Calculated properties

1. GaIn2P2As (Cm, No. 8), neutral phosphorus vacancy (V_P) (site 1 of 4), simulation box of 36 atoms: RS-DDH (remark: doubtful) computed largest eigenvalue gap in the neighborhood of the Fermi level 0.460 eV, cell spin magnetic moment 1 μ_B
2. trigonal Rb2GeF6: PBEsol elastic tensor component C44 9.75 GPa, VRH Poisson's ratio 0.296, longitudinal wave speed cL in a polycrystal 3.224 km s⁻¹, shear sound speed (polycrystalline) 1.736 km s⁻¹, ΘD (elastic) 230.7 K
3. Al6GaN7 (Imm2, No. 44), silicon substituting for aluminum (Si_Al) (site 3 of 3), x_Si = 16.7%: r2SCAN lattice parameter a 3.092 Å, lattice parameter b 21.55 Å, unit-cell parameter c 4.368 Å, ⟨d⟩ from the doped site to its 4 NNs 1.796 Å, change in average atomic volume -1.498 %
4. In2Zn2O5 (R3m, No. 160): HSE06 computed band-gap energy 2.47 eV; vs measured: In2Zn2O5 (phase not stated): band gap = 2.9 eV (3.6e+20 carriers per cm³)
5. ordered Cs0.5Rb1.5Te0.5S0.5Se2 (Cm, No. 8): r2SCAN formation enthalpy -0.97 eV atom⁻¹
6. CoFCl (P21/m, No. 11), 2D sheet, 1L: mTASK ionization potential (IP) 6.39 eV
7. Sn2TeSe6, neutral Te-on-Sn antisite in a sheet, 27-atom cell: HISS (remark: doubtful: the step to a band edge, which was taken from another method's bands, may not hold here) computed largest eigenvalue gap in the neighborhood of the Fermi level 1.330 eV, computed E_LUMO − E_HOMO 1.330 eV
8. MnTaGe (P-62m, No. 189), (10-10) surface, 5.6 Å thick film: PBEsol average DOS within approximately ±0.2 eV of the Fermi level 0.780 states/eV per atom, spin polarization around the Fermi energy -3.24 %, largest atomic spin magnetic moment 2.461 μ_B
9. SnHgCa2 (Fm-3m, No. 225), (110) surface, 8.0 Å thick film: rev-vdW-DF2 (remark: doubtful: it includes the strain energy of another functional's geometry) specific surface energy 0.74 J/m²
10. WTi2SeTe5 (Cm, No. 8): optB88-vdW average DOS within approximately ±0.4 eV of the Fermi level 0.745 states/eV per atom
11. InMgCa (Pnma, No. 62), (001) surface, 8.7 Å thick film: SCAN+rVV10 (remark: doubtful: it includes the strain energy of another functional's geometry) specific surface energy 0.92 J/m²
12. BaO6Cl2 (Fdd2), (010) surface, 10.0 Å film: HSE06 computed band-gap energy 7.11 eV
13. TaNa2CsSeS3 (Cm, No. 8): HSE06 computed band-gap energy 3.32 eV
14. stannite CoCu2GeS4, gallium substituting for germanium (Ga_Ge), substitution level 1/4: PBEsol+DMFT (remark: not the ground state) long-time d-shell moment in the paramagnet (maximum over sites) 2.807 μ_B, largest unscreened (instantaneous) d-shell local moment 2.869 μ_B
15. tetragonal YNbO4 (I41/a), (001) surface, 13.6 Å film: MACE-MPA-0 (machine-learned potential) specific surface energy 0.73 J/m²
16. Ga4InNAs4 (Cm, No. 8), neutral gallium vacancy (V_Ga) (site 3 of 4), simulation box of 30 atoms: PBEsol (remark: doubtful: the moment doesn't fit the electron count, so bands are partly filled on this k-mesh) cell spin magnetic moment 0.504 μ_B, largest atomic spin magnetic moment 0.066 μ_B
17. Pb2O3 (Pnma, No. 62), (001) surface, 11.7 Å thick film: HISS (remark: doubtful: the cells may differ in a second way, such as a distortion that only some of them made, so their differences needn't come from the stated change) computed min. direct gap 2.580 eV
18. LaUAs2 (P4/mmm), (110) surface, 5.9 Å film: PBEsol+SOC work function φ 3.37 eV
19. Ti4BN2 (Cmcm), C substituting for N, 1 in 12: r2SCAN average DOS within approximately ±0.4 eV of the Fermi level 0.448 states/eV per atom
20. RuNiBaGe2 (I-4m2, No. 119), neutral ruthenium antisite on the nickel site (Ru_Ni), 25-site supercell, all Δμ = 0 relative to the elemental phases: HSE06 (remark: doubtful: it includes the strain energy of another functional's geometry) ΔEf 0.14 eV
21. Ga2Te2Se (Cc, No. 9): PBEsol electron band mass 0.24 mₑ
22. Al2PAs (R-3m): SCAN+rVV10 average DOS within approximately ±0.2 eV of the Fermi level 0.282 states/eV per atom
23. Ni2Pt2FeMn (P1, No. 1), gold substituting for nickel (Au_Ni), substitution level 1/8: PBEsol lattice parameter a 2.679 Å, lattice parameter b 4.478 Å, unit-cell parameter c 6.384 Å, ⟨d⟩ from the doped site to its 12 NNs 2.696 Å, change in average atomic volume 2.873 %
24. VNiGe (P21/m), (010) surface, 12.1 Å film: HSE06 average DOS within approximately ±0.2 eV of the Fermi level 0.495 states/eV per atom